Calculated properties

the oxidation of the Ge–Si bond in the SiGe cluster model Ge(OH)F₂-SiH₃ by HO₂⁻ in water (stepwise oxidative pathway, 1 M etchant, 3 added explicit waters) was studied in ωB97M-V/SMD//B3LYP-D4 (remark: this method missed its lab check; no saddle was found, so a constrained structure stands in for it), where its electronic energy of the second transition state relative to the separated reactants (Si-O forms, Ge-Si breaks and Ge-O breaks) equals -49.4 kJ/mol. Within ωB97M-V/SMD//B3LYP-D4, the Ge(OH)₂F-GeH₃ + HO₂⁻ reaction (aqueous Ge-Ge oxidation, cluster model of Ge) (stepwise oxidative pathway, 1 M etchant, 3 added explicit waters) (remark: this method missed its lab check; probably too high, as this functional overestimates saddles with a long O-O bond) is found to have an electronic energy of the second transition state relative to the separated reactants (Ge-O forms, Ge-Ge breaks and O-O breaks) of 1.4 kJ/mol. Within ωB97M-V/SMD//B3LYP-D4, aqueous HCl etching of the Hf–O bond of Hf(OH)₃-OTi(OH)₃ (cluster model of doped/mixed HfO₂) (3 extra explicit H2O, [preassociated etchant] = 1 M, via initial coordination of the entering group to the metal) (remark: this method missed its lab check; includes the metal's uptake of water; the metal may hold too few waters; forms with a further bridge, which can be much lower, were left out) is found to have a relative electronic energy of TS2 (2 H transfers, separated reactants as zero) of -98.0 kJ mol⁻¹, an electronic energy change from separated reactants to the second intermediate, in which the metal has gained a ligand other than water and the bond is still intact of -115.3 kJ mol⁻¹ and a ΔE(TS3, Hf–O cleavage) relative to isolated reactants of -100.6 kJ mol⁻¹.